{"formula": "ZrPtS4", "sg": "P2/m", "xc": "rSCAN", "electron effective mass [electron masses]": 0.45}
{"formula": "cesium hexachlorotantalate", "sg": "#148", "xc": "r2SCAN", "electron effective mass [electron masses]": 1.28}